Simulation summary

Ca4P2O (I4/mmm), +2.25% shear strain between [001] and [110] / GGA-PBE / theoretical smallest direct gap 1.436 eV
GeSb2STe3, sheet / LDA (remark: doubtful) / electron affinity 4.42 eV
trigonal Al$_{3}$NPSb (P3m1), +3% uniaxial strain along [11-20] / GGA-PBEsol / density of states within about 0.2 eV of the Fermi level 0.256 states/eV per atom / energy relative to the unstrained cell 3.141 meV/atom / uniaxial stress, positive in tension 2.062 GPa
trigonal GaScCu$_{2}$O$_{4}$ (P$\bar{3}$m1) / PBE0 / theoretical band gap 2.61 eV
Bi2SSeTe, sheet, +1.5% biaxial strain in its plane / r²SCAN / energy relative to the unstrained cell 3.593 meV/atom / mean in-plane stress, positive in tension 1.218 N/m
tetragonal ZnGeHf$_{2}$P$_{4}$ (I$\bar{4}$) / GGA-PBEsol / density of states within about 0.2 eV of the Fermi level 0.357 states/eV per atom
WMoS2Te2, sheet, +1.2% biaxial strain in its plane / r²SCAN / electron effective mass 0.42 electron masses
orthorhombic ZnMg$_{2}$Se$_{2}$S (Cmc2$_{1}$) / MS2 / theoretical smallest direct gap 3.086 eV
trigonal Cd$_{4}$S$_{3}$Se (P3m1), -0.5% biaxial strain in the (0001) plane / B3LYP / theoretical smallest direct gap 1.871 eV
monoclinic GaInSbAs (Cm) / GGA-PBEsol / mean distance from the Sb site to its 4 nearest neighbours 2.684 Å
orthorhombic PdY$_{4}$Ge$_{8}$ (Pmm2), at 5 GPa / GGA-PBEsol / density of states within about 0.4 eV of the Fermi level 0.370 states/eV per atom
trigonal AlInNSb (P3m1) / GGA-PBEsol (remark: doubtful) / mean Fermi velocity 4.357 10⁵ m/s